a Si vacancy near the interface of SiO2 on Si0.75Ge0.25(001) strained to Si, 8.9 Å into the Si0.75Ge0.25 from interface 2, at a site bonded to 1 Ge + 3 Si; HISS (remark: one site in one model; shallow levels aren't counted; a nearby site is lower; a lower state of another sort isn't counted); stable charge with the Fermi level at the VBM of Si0.75Ge0.25 1 e; stable charge with the Fermi level at the CBM of Si0.75Ge0.25 -2 e
interstitial H near the interface of pseudomorphic Si on Si0.75Ge0.25(001), Si0.75Ge0.25 side of interface 1, 8.2 Å in, coordinated by 2 Si when charged +1 and by 1 Si when charged -1; HSE06 (remark: one site in one model; shallow levels aren't counted); stable charge with the Fermi level at the VBM of Si0.75Ge0.25 1 e; stable charge with the Fermi level at the CBM of Si0.75Ge0.25 -1 e